Calculated properties

When one H2O molecule in SiO$_{2}$ (amorphous, low density) (lowest-energy interstitial site of one cell, centre 2.82 Å from the nearest pristine host atom, shortest contact with the host H···O 2.32 Å, static configuration) is calculated with r²SCAN+rVV10 (remark: the glass is a bond-switching model), the net molecular charge (Bader) is 0.00 e, the maximum intramolecular bond distance is 0.967 Å, the Δr$_{max}$ of the host atoms is 0.08 Å and the strain energy of the glass network is 0.05 eV.
When one CO molecule in amorphous SiOCN with 11 at.% H (Si$_{40}$O$_{40}$N$_{18}$C$_{10}$H$_{14}$ model) (lowest-energy interstitial site of one cell, centre 2.73 Å from the nearest pristine host atom, shortest contact with the host O···H 2.47 Å, static configuration) is calculated with r²SCAN+rVV10 (remark: the glass is a bond-switching model; for the intact gas, which may also react with the glass), the net molecular charge (Bader) is -0.01 e, the molecular bond length d is 1.138 Å, the Δr$_{max}$ of the host atoms is 0.09 Å and the strain energy of the glass network is 0.00 eV.
When one HCl molecule in a-Si$_{4}$O$_{5}$N$_{2}$ (lowest-energy interstitial site of one cell, centre 3.14 Å from the nearest pristine host atom, shortest contact with the host H···O 1.89 Å, static configuration) is calculated with r²SCAN+rVV10 (remark: a learned potential made the glass; for the intact gas, which may also react with the glass), the net molecular charge (Bader) is 0.00 e, the molecular bond length d is 1.297 Å, the Δr$_{max}$ of the host atoms is 0.04 Å and the strain energy of the glass network is 0.03 eV.